Computed values

Sc$_4$InN$_3$ [P6$_3$/mmc] | PBEsol | density of states within about 0.4 eV of the Fermi energy: 0.265 states/eV per atom